Crystal, System, Theory, Remark, Result
amorphous InGaZnO4, "O atom (of a hydroxyl; neighbours Ga at 1.88 Å (which has 4 O), Zn at 2.10 Å (5 O), Zn at 2.23 Å (5 O); H at 0.973 Å; 0.97 Å from the defect) at interstitial H (charge +1; as a hydroxyl; nearest metals Ga at 2.4 Å, Zn at 2.5 Å, Zn at 2.7 Å, Zn at 2.8 Å and Ga at 2.9 Å), 1 eV broadening, energy scale calibrated to ZnO's measured peak", r²SCAN with a full core hole, not checked against measurements; a learned potential made the glass; includes a lasting rearrangement of the glass, O K-edge XAS peak cross-section (1st of 2 peaks) 1.95 Mb; maximum cross-section σ_max of O K-edge absorption peak 2 of 2 0.66 Mb
amorphous In-Ga-Zn oxide (In:Ga:Zn = 4:2:3), "O atom (neighbours Ga at 1.84 Å (which has 4 O), In at 2.10 Å (5 O), In at 2.13 Å (5 O)), defect-free, quenched sample 2, 1 eV broadening, energy scale calibrated to ZnO's measured peak", LAK with a full core hole on r²SCAN geometries, not checked against measurements; a learned potential made the glass, O K-edge XAS peak cross-section (1st of 3 peaks) 0.72 Mb; maximum cross-section σ_max of O K-edge absorption peak 2 of 3 0.60 Mb; maximum cross-section of the 3rd of 3 peaks in the O K-edge absorption spectrum 0.87 Mb
amorphous In-Zn oxide (In:Zn = 1:1), "O atom (neighbours Zn at 1.87 Å (which has 4 O), Zn at 1.91 Å (4 O), In at 2.00 Å (5 O)), defect-free, quenched sample 1, 1 eV broadening, energy scale calibrated to ZnO's measured peak", r²SCAN with a full core hole, not checked against measurements; a learned potential made the glass, O K-edge XAS peak cross-section (1st of 4 peaks) 0.71 Mb; maximum cross-section σ_max of O K-edge absorption peak 2 of 4 0.93 Mb; maximum cross-section of the 3rd of 4 peaks in the O K-edge absorption spectrum 0.77 Mb; O K-edge absorption cross section at the 4th of 4 peaks 0.48 Mb
a-InGaO (In:Ga = 3:1), "O atom (of a hydroxyl; neighbours In at 2.13 Å (which has 6 O), Ga at 2.20 Å (5 O), In at 2.25 Å (5 O); H at 0.972 Å; 0.97 Å from the defect) at interstitial H (charge +1; as a hydroxyl; nearest metals In at 2.8 Å, Ga at 2.9 Å, In at 2.9 Å, In at 3.1 Å and In at 3.1 Å), 1 eV broadening applied, energy calibrant: measured ZnO peak", r²SCAN with a full core hole, not checked against measurements; a learned potential made the glass; includes a lasting rearrangement of the glass, O K-edge XAS peak cross-section (1st of 3 peaks) 1.65 Mb; maximum cross-section σ_max of O K-edge absorption peak 2 of 3 0.88 Mb; maximum cross-section of the 3rd of 3 peaks in the O K-edge absorption spectrum 0.66 Mb
amorphous Ga2O3, "O atom (neighbours Ga at 1.84 Å (which has 4 O), Ga at 1.86 Å (4 O), Ga at 1.91 Å (5 O)), defect-free, quenched sample 1, 1 eV broadening, energy scale calibrated to ZnO's measured peak", LAK with a full core hole on r²SCAN geometries, not checked against measurements; a learned potential made the glass, O K-edge XAS peak cross-section (1st of 2 peaks) 0.98 Mb; maximum cross-section σ_max of O K-edge absorption peak 2 of 2 1.09 Mb
amorphous In-Ga-Zn-O (In:Ga:Zn = 2:1:1), "O atom (neighbours Ga at 1.82 Å (which has 4 O), Zn at 1.88 Å (4 O), Zn at 2.01 Å (4 O), Ga at 2.22 Å (5 O); 3.53 Å from the defect) at an O vacancy (charge +2; the missing O was bonded to 2 In and 2 Zn; nearest metals Zn at 1.8 Å, Zn at 2.1 Å, In at 2.3 Å, In at 2.7 Å and Ga at 3.3 Å), 1 eV broadening applied, energy calibrant: measured ZnO peak", LAK with a full core hole on r²SCAN geometries, not checked against measurements; a learned potential made the glass; includes a lasting rearrangement of the glass, O K-edge XAS peak cross-section (1st of 2 peaks) 0.98 Mb; maximum cross-section σ_max of O K-edge absorption peak 2 of 2 0.40 Mb
amorphous In-Ga-Zn-O (In:Ga:Zn = 1:1:2), "O atom (neighbours Ga at 1.89 Å (which has 3 O), Zn at 1.98 Å (4 O), Zn at 2.07 Å (4 O), In at 2.27 Å (6 O); 2.43 Å from the defect) at an O vacancy (charge 0; the missing O was bonded to 2 Ga and 1 Zn; nearest metals Ga at 1.4 Å, Ga at 1.4 Å, Zn at 2.1 Å, In at 3.1 Å and Zn at 3.2 Å), 1 eV broadening applied, energy calibrant: measured ZnO peak", r²SCAN with a full core hole, not checked against measurements; a learned potential made the glass, O K-edge XAS peak cross-section (1st of 2 peaks) 1.01 Mb; maximum cross-section σ_max of O K-edge absorption peak 2 of 2 0.48 Mb
amorphous In-Ga-Zn oxide (In:Ga:Zn = 3:1:2), "O atom (of a hydroxyl; neighbours Zn at 1.94 Å (which has 4 O), Zn at 2.11 Å (4 O), In at 2.30 Å (6 O); H at 0.975 Å; 0.98 Å from the defect) at interstitial H (charge +1; as a hydroxyl; nearest metals Zn at 2.3 Å, Zn at 2.5 Å, Zn at 2.5 Å, In at 2.6 Å and In at 2.7 Å), 1 eV broadening, energy scale calibrated to ZnO's measured peak", r²SCAN with a full core hole, not checked against measurements; a learned potential made the glass, O K-edge XAS peak cross-section (1st of 3 peaks) 1.37 Mb; maximum cross-section σ_max of O K-edge absorption peak 2 of 3 1.30 Mb; maximum cross-section of the 3rd of 3 peaks in the O K-edge absorption spectrum 1.01 Mb
amorphous In-Ga-Zn-O (In:Ga:Zn = 10:1:1), "O atom (neighbours In at 2.01 Å (which has 5 O), Ga at 2.04 Å (5 O), In at 2.12 Å (6 O), In at 2.20 Å (5 O)), no defects, quench #3, broadening = 1 eV, energy calibrated to expt. ZnO peak", r²SCAN with half a core hole, not checked against measurements; a learned potential made the glass, O K-edge XAS peak cross-section (1st of 2 peaks) 0.86 Mb; maximum cross-section σ_max of O K-edge absorption peak 2 of 2 1.06 Mb
amorphous In-Ga-Zn-O (In:Ga:Zn = 2:1:2), "O atom (neighbours In at 2.11 Å (which has 5 O), In at 2.18 Å (6 O), In at 2.18 Å (6 O), In at 2.46 Å (6 O)), no defects, quench #2, broadening = 1 eV, energy calibrated to expt. ZnO peak", r²SCAN with a full core hole, not checked against measurements; a learned potential made the glass, O K-edge XAS peak cross-section (1st of 2 peaks) 1.27 Mb; maximum cross-section σ_max of O K-edge absorption peak 2 of 2 0.81 Mb
amorphous In-Ga-Zn-O (In:Ga:Zn = 1:1:4), "O atom (neighbours Zn at 1.97 Å (which has 4 O), Ga at 1.98 Å (5 O), Zn at 2.01 Å (4 O), Zn at 2.05 Å (4 O)), no defects, quench #2, broadening = 1 eV, energy calibrated to expt. ZnO peak", r²SCAN with a full core hole, not checked against measurements; a learned potential made the glass, O K-edge XAS peak cross-section (1st of 3 peaks) 1.01 Mb; maximum cross-section σ_max of O K-edge absorption peak 2 of 3 0.83 Mb; maximum cross-section of the 3rd of 3 peaks in the O K-edge absorption spectrum 0.76 Mb
amorphous In-Ga-Zn-O (In:Ga:Zn = 1:3:6), "O atom (neighbours Ga at 1.84 Å (which has 4 O), Zn at 2.00 Å (4 O), Zn at 2.03 Å (4 O), Zn at 2.04 Å (5 O)), no defects, quench #1, broadening = 1 eV, energy calibrated to expt. ZnO peak", r²SCAN with half a core hole, not checked against measurements; a learned potential made the glass, O K-edge XAS peak cross-section (1st of 2 peaks) 1.45 Mb; maximum cross-section σ_max of O K-edge absorption peak 2 of 2 1.20 Mb